We ran r2SCAN+rVV10 on the band of the Si-O stretch of O bonded to Hf and Si (mixed with the symmetric Hf-O stretch of O bonded to Hf and Si; motion of the slab's own bonds; the higher in wavenumber of 2 such; one mode per cell) at the reacting site after the step (O)2HfCl2* + H2O → (O)2HfCl(OH)* + HCl (earlier: HfCl4 binds at O-H and loses Cl as HCl, then the grafted group loses Cl as HCl to another O-H) on OH-terminated amorphous SiO2 (4.1 OH nm⁻²) (computational cell 1.5 nm² in area) (remark: such values missed their lab check in r2SCAN+rVV10; one small patch, and a learned potential made the glass; the product may have lower forms) and found that its harmonic frequency is 1127 cm⁻¹ and its ω_harm (D in place of H) is 1126 cm⁻¹.
When a free-standing (001) nanofilm (thickness 1.94 nm) of tetragonal Al3 Zr1 (I4/mmm, No. 139) (13-atomic-layer D023 slab, both terminations Al, each cut 2.14 Å above the adjacent Al/Zr layer below it, 300 K, in-plane current along [010], partitioned by projection onto atomic spheres) is calculated with DFT (r2SCAN), the layer-resolved ballistic conductance fraction (layer 7 from the top, Al plane) is 2.9 %.
When Mg substituting for Al at the coincidence interface of RuAl(110) with O-terminated α-quartz SiO2(0001) (substituting on the most open Al site, one solute atom per 1.26 nm², matched at 10:6 surface cells, rotated by 0°, SiO2 strained by 1.1% and -1%) is calculated with DFT (r2SCAN) (remark: not checked against measurements; an idealized interface, with no sites tried inside the SiO2; the partner has distorted; may not be fully relaxed; the host has moments that may be an artifact; the interface was relaxed in a higher electronic state), the segregation energy relative to a substitutional site in bulk RuAl (negative = favorable segregation) is -0.76 eV.
We ran r2SCAN with HSE06 band edges on the nitrogen interstitial (N_{i}) in luzonite Ga3AlAs4 (atomically ordered alloy) (remark: a lower state may be missing; a charge may not be stable) and found that its transition level ε(0/1+) measured from the VBM is 0.07 eV and its transition level ε(0/1+) measured down from the CBM is 1.60 eV.
When an In atom (neighbours O at 2.13, 2.13, 2.20, 2.30 and 2.40 Å; H at 1.86 Å; nearest metal Ga at 2.93 Å; 1.86 Å from the defect) at an O vacancy with one H 2.8 Å away (charge -1; as H on metal; the missing O was bonded to 3 In; the metals nearest to the vacant site are In at 1.6 Å, In at 1.8 Å, In at 2.3 Å, In at 3.2 Å and Ga at 3.6 Å) in amorphous In-Ga-Zn-O (In:Ga:Zn = 3:1:1) is calculated with DFT (r2SCAN) (remark: not checked against measurements; a learned potential made the glass; it may ionize in a larger cell; metals trap two of the electrons, and in HSE06 such forms are almost never as stable as charge +1; without the cell's charged background, about 0.2 eV higher per unit of positive charge; with the core hole its sign may differ), the initial-state indium 1s core-electron binding energy minus its mean value in the film without defects is 0.30 eV and the initial-state contribution to the In 1s binding energy shift, referenced to the same atom with no defect present is -0.15 eV.
When the gas-phase dissociative electron attachment e⁻ + La(NH2)(OEt)2 → La(OEt)2⁻ + NH2 is calculated with PBE0-D3(BJ)//ωB97X-D3(BJ) (remark: not checked against measurements), the 0 K thermochemical limit for the reaction is 3.15 eV.
We ran harmonic transition-state theory on optB88-vdW//rev-vdW-DF2 on MoBr4* → MoBr3* + Br* on Mo(110) already carrying 3.6 × 10¹⁴ C2H5/cm² (slab area 1.12 × 10⁻¹⁴ cm² per cell) (remark: the same calculation in rev-vdW-DF2 missed its lab check on clean surfaces' barriers; an adsorbed state may be short-lived; the saddle has no imaginary mode on a rigid slab; an earlier saddle may be higher; may be too fast, as any rise to the separated fragments isn't counted; further bonds break past the saddle) and found that its lg(k_fwd/s⁻¹) at 200 °C is 10.9, its lg(k_fwd/s⁻¹) at 300 °C is 11.2 and its lg(k_fwd/s⁻¹) at 400 °C is 11.4.
When an O atom (bonded to 2 In and 2 Zn; 3.82 Å from the defect) at an O vacancy with one H 2.0 Å away (charge -1; as H on metal; the missing O was bonded to 3 In and 1 Zn; the metals nearest to the vacant site are Zn at 1.5 Å, In at 2.0 Å, In at 2.3 Å, In at 2.8 Å and In at 3.0 Å) in amorphous In-Zn-O with In:Zn = 1:1 is calculated with HSE06 on r2SCAN geometries (remark: such values missed their lab check; a learned potential made the glass; it may ionize in a larger cell; metals trap two of the electrons, and in HSE06 such forms are almost never as stable as charge +1), the electric quadrupole coupling constant C_Q of the O-17 nucleus is -3.74 MHz.
When a Zn atom (bonded to 4 O; 2.90 Å from the defect) at an O vacancy (charge +2; the missing O was bonded to 1 In and 3 Zn; nearest metals Zn at 1.9 Å, Zn at 2.3 Å, In at 2.3 Å, Zn at 2.6 Å and Zn at 2.9 Å) in amorphous In-Zn oxide (In:Zn = 1:2) is calculated with HSE06 on r2SCAN geometries (remark: such values missed their lab check; a learned potential made the glass), the QCC C_Q for Zn-67 is 12.8 MHz.
We ran r2SCAN with HSE06 band edges on erbium on the calcium site (Er_{Ca}) in fluorite CaF2 (atoms exchanged with reservoirs of the pure elements) (remark: the guest's 4f shell is frozen; not checked against measurements) and found that its defect formation energy E^f for a mid-gap Fermi level is -1.69 eV and its most stable charge state with the Fermi level at midgap is 1 e.
We ran transition-state theory on PBEsol on a Hf monomer on Ru(10-10) (remark: the same calculation in r2SCAN+rVV10 missed its lab check on barriers; the search for paths was incomplete) and found that its site-to-site jump frequency per path along the second-easiest direction at 25 °C is 1.4e-10 s⁻¹, its site-to-site jump frequency per path along the second-easiest direction at 100 °C is 3.5e-06 s⁻¹, its site-to-site jump frequency per path along the second-easiest direction at 250 °C is 0.36 s⁻¹ and its site-to-site jump frequency per path along the second-easiest direction at 400 °C is 220 s⁻¹.
When a Mo atom (in F5Mo; bonded to 5 F, and to O of the surface) of reacted MoF6 (split into F5Mo (on Hf and O) and F (on Hf)) on fluorinated monoclinic HfO2(001) with 7.6 × 10¹⁴ bridging F atoms/cm² (coverage = 0.95/nm2) is calculated with r2SCAN ΔSCF on r2SCAN+rVV10 geometries (remark: not checked against measurements; one of several forms of this termination; the surface is metastable, as it has a lower form; other products may be lower; less sure for a transition metal in a compound), the initial-state contribution to the Mo 3d5/2 core-level shift relative to Mo bonded to 6 F in gas-phase MoF6 is -0.51 eV.